Computed values

At the DFT (r2SCAN) level, Ba2(O2)F2 in P21/c shows a number of electrons in occupied 5p states per Ba atom of 5.9, an occupied Ba 5p band center relative to the valence band maximum of -11.50 eV, a number of electrons in occupied 2p states per O atom of 4.7, an occupied O 2p band center relative to the valence band maximum of -2.84 eV, a number of electrons in occupied 2p states per F atom of 5.8 and an occupied F 2p band center relative to the valence band maximum of -4.09 eV. At the r2SCAN+rVV10 level, Tl2SiSe3 in P-1 shows a shear modulus G of 9.0 GPa, an elastic modulus of 23.7 GPa, a Poisson ratio of 0.32, a ρ_calc of 6.53 g/cm3, a B of 21.1 GPa and an elastic anisotropy (universal index) of 3.7. In experiments on Tl2SiSe3 (P-1), the density is 6.49 g/cm³ (triclinic, X-ray density). According to DFT (r2SCAN), CaAu₆Zn₄ in P-6m2, no. 187 has an Im ε_inter at ħω = 3 eV of 4.8 and an Im ε_inter at ħω = 5 eV of 5.1. At the DFT (r2SCAN) level, Pd₇P₂Te in I4/mmm, no. 139 shows a spectral reflectance R(λ) at 450 nm of 45 %, a spectral reflectance R(λ) at 550 nm of 46 %, a spectral reflectance R(λ) at 633 nm of 50 % and a spectral reflectance R(λ) at 650 nm of 52 %. At the r2SCAN+rVV10 level, Sc₃SeBr₇ in P3m1, no. 156 shows a mean Bader charge on scandium atoms of 1.88 e, a mean Bader charge on selenium atoms of -1.06 e and a mean Bader charge on bromine atoms of -0.66 e. At the DFT (r2SCAN) level, Mg₄Ag₂ZnGa₂ in P-1, no. 2 shows an elastic constant C45 of 3.0 GPa, an elastic constant C46 of -2.1 GPa and an elastic constant C56 of 8.1 GPa. According to r2SCAN+rVV10, TlAgI₃ in P2₁/m, no. 11 has a color coordinate L* of 42, a CIELAB red-green coordinate a* of 21, a CIE b* of -4 and a colour coordinate C* (CIELAB) of 22. According to r2SCAN shifted to the HSE06 gap, Ba3SrTi4O12 in I4mm has a static refractive index n(0) of 2.23, an ε∞ of 4.96, a refractive index n (λ = 589 nm) of 2.31, an optical anisotropy Δn in the long-wavelength limit of 0.044, a refractive-index anisotropy at 589 nm of 0.064 and a Vd of 20. According to r2SCAN+U, LiCeO₂ in P2₁/c, no. 14 has a mean atoms-in-molecules (AIM) basin volume for Li of 3.1 Å³, a mean atoms-in-molecules (AIM) basin volume for Ce of 17.6 Å³ and a mean atoms-in-molecules (AIM) basin volume for O of 15.1 Å³. According to DFT (r2SCAN), the 193Ir Mössbauer spectrum of Mg₅IrPt₄ in P4/mmm, no. 123 has an isomer shift at Ir nuclei with respect to a metallic Ir absorber of -0.42 mm/s. At the r2SCAN+rVV10 level, RbAsS₃ in P2₁, no. 4 shows a shortest S–S distance of 2.04 angstrom, a minimum arsenic–sulfur bond distance d_min of 2.13 angstrom and a minimum rubidium–sulfur bond distance d_min of 3.39 angstrom. According to r2SCAN+U, CoGaF₅ in C2/c, no. 15 has a formation energy per atom of -2.62 eV per atom. According to r2SCAN+rVV10, CuSn(NH₃)₂(OH)₆ in P-1, no. 2 has an electron DOS effective mass of 24 m₀, an electron effective density of states (Nc) at 300 K of 2.9e+21 per cm³, an energy separation to the next conduction band of the same spin of 1.25 eV, a hole density-of-states effective mass of 19 m₀, a NV (300 K) of 2.1e+21 per cm³ and a separation of the two highest valence bands in the VBM spin channel of 0.28 eV. According to r2SCAN+rVV10, Cs₆RaBr₈ in R-3, no. 148 has a minimum radium–bromine bond distance d_min of 3.27 angstrom and a minimum cesium–bromine bond distance d_min of 3.59 angstrom. At the r2SCAN+U level, Rb₂CuF₄ in Cmce, no. 64 shows a magnetization M of 0.14 μB per atom. According to DFT (r2SCAN), La₂Co₃IrP₄ in P-4m2, no. 115 has a DOS at EF with SOC of 0.47 per eV per atom and an E_coh (SOC) of 5.14 eV per atom. According to DFT (r2SCAN), Ti₂Pt₉Al in P4/mmm, no. 123 has a mean atoms-in-molecules (AIM) basin volume for Ti of 8.7 Å³, a mean atoms-in-molecules (AIM) basin volume for Pt of 17.4 Å³ and a mean atoms-in-molecules (AIM) basin volume for Al of 5.5 Å³. At the DFT (r2SCAN) level, Zr2FeRh in P4/mmm shows an ε′(633 nm) of -5.4 and an Im(ε) at 633 nm of 24. According to r2SCAN+rVV10, Cs₂RbAg₃Bi₂ in R-3m, no. 166 has an electron effective mass in the ab plane of 0.28 m₀ and a c-axis electron effective mass of 1.3 m₀. At the r2SCAN+U level, nickel titanium oxide in P1, no. 1 shows a number of electrons in occupied 3d states per Ni atom of 8.2, an occupied Ni 3d band center relative to the valence band maximum of -2.80 eV, a number of electrons in occupied 3d states per Ti atom of 1.9, an occupied Ti 3d band center relative to the valence band maximum of -3.80 eV, a number of electrons in occupied 2p states per O atom of 5.0 and an occupied O 2p band center relative to the valence band maximum of -3.20 eV. At the DFT (r2SCAN) level, Ta₄W₅ in P-3m1, no. 164 shows a shortest W–W distance of 2.70 angstrom and a minimum tantalum–tungsten bond distance d_min of 2.75 angstrom. At the r2SCAN+U level, NH4MnF3 in Pnma shows a mean Bader charge on nitrogen atoms of -1.18 e, a mean Bader charge on hydrogen atoms of 0.51 e, a mean Bader charge on manganese atoms of 1.65 e and a mean Bader charge on fluorine atoms of -0.83 e. According to r2SCAN+rVV10, NaYSnCl₆ in P-31c, no. 163 has a volume per atom of 27.5 A^3/atom. At the r2SCAN+rVV10 level, C10H10F2N6O6 in P21/c shows a minimum hydrogen–nitrogen bond distance d_min of 1.01 angstrom, a minimum carbon–hydrogen bond distance d_min of 1.08 angstrom, a minimum carbon–oxygen bond distance d_min of 1.22 angstrom, a minimum carbon–nitrogen bond distance d_min of 1.31 angstrom and a minimum carbon–fluorine bond distance d_min of 1.34 angstrom. At the DFT (r2SCAN) level, Ti₃RhP₂ in P-4m2, no. 115 shows a volume-specific absorption cross-section σ_abs/V of a small sphere in H₂O (400–700 nm) of 15 μm²/μm³ and a volume-specific absorption cross-section σ_abs/V of a small sphere in H₂O (700–1350 nm) of 4.0 μm²/μm³. According to hybrid DFT (HSE06), TaSbO₅ in C2/c, no. 15 has a theoretical band-gap energy of 4.40 eV. According to hybrid DFT (HSE06), Ti₄V(PO₄)₆ in R-3, no. 148 has a theoretical min. direct gap of 2.23 eV. According to r2SCAN+SOC, AsP₂BrO₈ in C2/m, no. 12 has a valence-band spin-splitting energy of 0.00 meV, a VB spin-splitting coefficient α of 0.00 eV Å, a spin splitting ΔCB of 0.00 meV and a conduction-band spin-splitting coefficient α of 0.00 eV Å. According to DFT (r2SCAN), Eu₂ZnGa in Fm-3m, no. 225 has a formation energy per atom of -0.42 eV per atom. According to r2SCAN+rVV10, C2H10Ga2Ge4N2O12 in P-1 has an electron DOS effective mass of 0.57 m₀, an electron effective density of states (Nc) at 300 K of 1.1e+19 per cm³, an energy difference between the first and second conduction bands of 2.52 eV, a valence-band hole effective mass of 12 m₀, a hole density-of-states effective mass of 12 m₀ and a NV (300 K) of 1e+21 per cm³. At the DFT (r2SCAN) level, Cu₆TiVSe₈ in P-4m2, no. 115 shows a spectral reflectance R(λ) at 450 nm of 32 %, a spectral reflectance R(λ) at 550 nm of 27 %, a spectral reflectance R(λ) at 633 nm of 30 % and a spectral reflectance R(λ) at 650 nm of 29 %. According to DFT (r2SCAN), Ca2Pd4Ge3Sb in P-4m2 has a Fermi-level DOS projected onto Ca 3d orbitals (per eV per Ca atom) of 0.32, a Fermi-level DOS projected onto Pd 4d orbitals (per eV per Pd atom) of 0.28, a Fermi-level DOS projected onto Ge 4s orbitals (per eV per Ge atom) of 0.066, a Fermi-level DOS projected onto Ge 4p orbitals (per eV per Ge atom) of 0.54, a Fermi-level DOS projected onto Sb 5s orbitals (per eV per Sb atom) of 0.058 and a Fermi-level DOS projected onto Sb 5p orbitals (per eV per Sb atom) of 0.39.